ZrF4 (space group I41/amd); HSE06; unit cell dimension a: 6.523 Å; c: 5.782 Å
Hg1 O4 W1 (space group No. 15), F<sub>O</sub> defect (4-fold site), substituted fraction x = 1/16; r²SCAN; unit cell dimension a: 12.05 Å; lattice parameter b: 6.193 Å; c: 5.082 Å; average distance from the dopant site to its 4 nearest neighbors: 2.304 Å; ΔV/V (per-atom volumes): 3.624 %
As3 Ga3 Sc10 (space group No. 189), Ti<sub>Sc</sub> defect (next to 3 As, 3 Ga and 2 Sc), Ti doping level: 10%; r²SCAN; unit cell dimension a: 7.900 Å; c: 5.810 Å; average distance from the dopant site to its 8 nearest neighbors: 2.819 Å; ΔV/V (per-atom volumes): -2.449 %
C1 K1 N1 Se1 (space group No. 14); HSE06; unit cell dimension a: 4.609 Å; lattice parameter b: 7.824 Å; c: 12.09 Å; theoretical density: 2.220 g/cc; mean nearest-neighbor separation: 1.745 Å; β angle of the conventional unit cell: 98.62 °; vs observed: density 2.347 g/cm³